Simulation summary

bare NiSi(010), in the setting Pnma, whose b is the shortest axis, surface Ni atom (bonded to 4 Si, and to Cl and W of the adsorbate; 0.2 Å above the adsorbate-free surface's top heavy atom) beside intact adsorbed WCl5, coverage 0.89 per nm² by RPBE ΔSCF on r2SCAN+rVV10 geometries (remark: its lab check passed, but had no case like this; the thin slab distorts; the surface is metastable, as it has a lower form; its calibration, in a metal, may not carry over; at best metastable, as a reacted form is lower) -> Ni 2p3/2 binding energy (referenced to the Fermi level, calibrated to one measured line) 852.91 eV